[scalar-relativistic LDA] single gas-phase pair of neutral Co and Re atoms, zero of energy at infinitely separated atoms, lowest electronic state obtained (remark: not checked against measurements): E_int at R = 0.3 Å = 10987.3 eV, E_int at R = 0.35 Å = 7248.5 eV, E_int at R = 0.4 Å = 4885.1 eV, E_int at R = 0.45 Å = 3401.7 eV, E_int at R = 0.5 Å = 2435.3 eV, E_int at R = 0.6 Å = 1303.6 eV